First-principles data

N on O's site near the interface of amorphous Al2O3 on amorphous InGa3Zn2O8, 1.1 Å into the amorphous InGa3Zn2O8 from interface 1, at a site bonded to 2 Ga + 1 In by r²SCAN (remark: one site in one model; shallow levels aren't counted; includes a wider rearrangement of the stack; a more oxidized form may be more stable; its depth differs with its charge) -> stable charge with the Fermi level at the VBM of amorphous InGa3Zn2O8 5 e, stable charge with the Fermi level at the CBM of amorphous InGa3Zn2O8 -1 e
gallium on the hafnium site near the interface of a-HfO2 on a-InGa3Zn2O8, layer: amorphous HfO2, distance from interface 1: 1.9 Å, bonded atoms: 6 O by HISS (remark: one site in one model; shallow levels aren't counted) -> stable charge with the Fermi level at the VBM of amorphous InGa3Zn2O8 1 e, stable charge with the Fermi level at the CBM of amorphous InGa3Zn2O8 -1 e